Computed values

At the r²SCAN level, the FeB-type TiSi(010) / 4 atomic planes of hcp Ru(0001) / FeB-type TiSi(010) junction (layers named in order from the bottom, domain matching 3:15:3 in surface cells, strain within 2.1%, close-packed rows offset in azimuth by 8° then 8° relative to the preceding layer) (remark: an idealized interface; a lower structure may exist) shows a net Q_Bader/A of the bottom TiSi of 5.1 e/nm², an electrons lost per unit area by the Ru (Bader analysis, negative if gained) of -10.2 e/nm² and a net Bader charge per unit area on the top TiSi of 5.1 e/nm².